Computed values

B2GP-PLYP-D3(BJ)//ωB97X-D3(BJ) run on gas-phase dissociative electron attachment e⁻ + Ta(OEt) → Ta + OEt⁻ (remark: not checked against measurements; includes a large, rough spin-orbit shift; spin-contaminated; an atom's spin-orbit lowering may be too small) finished: thermochemical threshold at 0 K = 2.77 eV
ωB97M-V//ωB97X-D3(BJ) run on dissociative electron capture by Zr(CF3)Cl3 in the gas phase giving ZrCl3 + CF3⁻ (remark: not checked against measurements) finished: thermochemical threshold at 0 K = 0.99 eV
PBE0-D3(BJ)//ωB97X-D3(BJ) run on electron-induced dipolar dissociation of gaseous AlClBr2 into Cl⁻ and AlBr2⁺ (remark: not checked against measurements) finished: thermochemical threshold at 0 K = 8.88 eV
B2GP-PLYP-D3(BJ)//ωB97X-D3(BJ) run on the gas-phase dissociative electron attachment e⁻ + C6F14 → n-C4F9⁻ + C2F5, parent molecule: perfluorohexane (remark: not checked against measurements) finished: thermochemical threshold at 0 K = 1.53 eV
CCSD(T)//ωB97X-D3(BJ) run on gas-phase dissociative electron attachment e⁻ + SeHPh → SePh + H⁻ (remark: not checked against measurements) finished: thermochemical threshold at 0 K = 2.35 eV
B2GP-PLYP-D3(BJ)//ωB97X-D3(BJ) run on gas-phase dissociative ionization e⁻ + Mo(NtBu)Me2 → MoMe2⁺ + NtBu + 2 e⁻ (remark: not checked against measurements) finished: thermochemical threshold at 0 K = 12.18 eV
ωB97M-V//ωB97X-D3(BJ) run on gas-phase dissociative ionization e⁻ + PH(OMe) → PH⁺ + OCH3 + 2 e⁻ (remark: not checked against measurements) finished: thermochemical threshold at 0 K = 13.33 eV
CCSD(T)//ωB97X-D3(BJ) run on the gas-phase ion-pair formation e⁻ + PO(OH) → P(OH)⁺ + O⁻ + e⁻ (remark: not checked against measurements) finished: thermochemical threshold at 0 K = 14.13 eV
ωB97M-V//ωB97X-D3(BJ) run on gas-phase dissociative ionization e⁻ + AlMe(SiMe3) → AlMe + SiMe3⁺ + 2 e⁻ (remark: not checked against measurements) finished: thermochemical threshold at 0 K = 7.34 eV
ωB97M-V//ωB97X-D3(BJ) run on process ReCl3(g) + e⁻ → ReCl2(g) + Cl⁺(g) + 2e⁻ (remark: not checked against measurements) finished: thermochemical threshold at 0 K = 16.31 eV
CCSD(T)//ωB97X-D3(BJ) run on the gas-phase dissociative ionization e⁻ + Ir(CO)(N2) → Ir(N2)⁺ + CO + 2 e⁻ (remark: not checked against measurements) finished: thermochemical threshold at 0 K = 11.12 eV
B2GP-PLYP-D3(BJ)//ωB97X-D3(BJ) run on dipolar dissociation (DD) of an isolated (CF3)2CHOH molecule by electron impact to give OH⁻ and isomerized CF3CHCF3⁺, parent molecule: hexafluoroisopropanol (remark: not checked against measurements) finished: thermochemical threshold at 0 K = 11.61 eV